r²SCAN gives Cd substituting for Zn in FeZnO3 (space group R-3) (1 in 8) (remark: doubtful: the cells may differ in a second way, such as a distortion that only some of them made, so their differences needn't come from the stated change) an average distance from the impurity site to the 3 nearest atoms of 2.178 Å.
HSE06 predicts that the neutral lithium interstitial in LaZr2NbO8 (space group I-4) (supercell size: 24 atoms) has a theoretical maximum bandgap in the neighbourhood of the Fermi energy of 3.489 eV, a theoretical electronic gap between occupied and empty levels of 0.768 eV, a total spin moment m_s of the cell of 1 μ_B and a largest local spin magnetic moment μ_spin of 0.369 μ_B.
optB88-vdW predicts that a neutral indium-site vacancy in Zr6RuIn (space group R-3) (supercell size: 32 atoms) has an average DOS within approximately ±0.4 eV of the Fermi level of 1.051 states/eV per atom.
r²SCAN+rVV10 gives Co substituting for Ge in hexagonal GeSb4Te7 (space group P-3m1) (1 in 4) a substitution energy E_sub of 0.6 eV.
r²SCAN predicts that Cs2SiH2F4 (space group C2/m) has an E_form of -2.4 eV/atom.
r²SCAN gives a neutral strontium-site vacancy (12-fold site) in SrLaO (space group P-1) (supercell size: 36 atoms) an average DOS within approximately ±0.4 eV of the Fermi level of 0.882 states/eV per atom.
HISS gives NbFeIrAl (space group F-43m) (remark: doubtful: the run may have ended in a false, metastable or unconverged electronic or spin state) an average DOS within approximately ±0.2 eV of the Fermi level of 0.228 states/eV per atom, an electron spin polarization in an energy window around E_F of 88.29 % and a largest local spin magnetic moment μ_spin of 1.741 μ_B.
r²SCAN predicts that FeCo2Ni2 (space group R3m) has a volume per atom of 11 Å^3/atom.